First-principles data

Crystal  Space group  Functional  Crystallographic density Dx [g cm⁻³]  Energy above the convex hull of competing phases [meV atom⁻¹]  experimental value
wurtzite MnO  P63mc  r2SCAN+U  4.43  -101  MnO (manganosite, Fm-3m): density 5.4 g/cm³